PBEsol gives FePt2Mn [Pmmm] (-3% uniaxial strain along [010]) a total magnetic moment per atom of 0.00 μ_B/atom.
PBE gives Ga3AlP2As2 [Cm] (+0.75% uniaxial strain along [001]) (remark: without LO-TO splitting) a highest-frequency Γ mode without LO–TO splitting of 414 cm^-1.